DFT results

Compound, Space group, Case, Functional, Remark, Surface energy σ [J m-2]
La12Y11InO48 (100) surface, Cm, -, r²SCAN, -, 0.93
Cu5Au4Al, P4/m, (111) surface, r²SCAN, -, 1.33
Ga16Ni7Ti6 (331) surface, Fm-3m, spin-unpolarized, r²SCAN, -, 1.53
Ti3B2 (301) surface, P4/mbm, -, PBEsol, -, 2.81
ordered Hf0.5Zr0.5C (10-14) surface, R-3m, -, r²SCAN, -, 1.78
VHf7Sr8N16 (010) surface, C2/m, -, r²SCAN, -, 1.15
Ca4(CN2)N2, Pnma, (101) surface, r²SCAN, -, 0.81
Mn2Co3Al, Cmmm, (010) surface, r²SCAN, -, 2.31
Pd3NaB (111) surface, Pm-3m, -, r²SCAN, -, 1.37
PbGd4Sb2 (112) surface, I-42d, -, r²SCAN+rVV10, -, 1.17
y-Y2Si2O7 (011) surface, -, -, r²SCAN, -, 1.17
Zn6Au4Ba (11-22) surface, P-6m2, -, r²SCAN, -, 0.84
PbZr2C MAX phase (0001) surface, -, -, PBEsol, -, 1.62
Zn2Sr2As3 (111) surface, C2/m, -, r²SCAN, -, 0.56
Ca2Ga2GeO7, P21, (10-2) surface, r²SCAN, -, 0.99
SnAg3Te3 (2-1-13) surface, R-3, -, r²SCAN+rVV10, -, 0.38
pyrochlore Ta2Cd2O7 (111) surface, -, -, r²SCAN, may be polar, 2.01
Sn2TiO4 (110) surface, P42/mbc, -, r²SCAN, -, 0.27
Ga3AuSc4 (001) surface, Pm, -, r²SCAN+rVV10, -, 1.26
HgTeO3 (-111) surface, P-1, -, r²SCAN, -, 0.27
Pd6Se (100) surface, Pnma, -, r²SCAN+rVV10, -, 1.40
Al2CoMg (130) surface, Cmcm, spin-unpolarized, r²SCAN, -, 1.28
AlCo2Fe2 (11-20) surface, R-3m, -, r²SCAN, -, 2.51
GaHoCaO4 (121) surface, Pnma, -, r²SCAN, may be polar, 1.50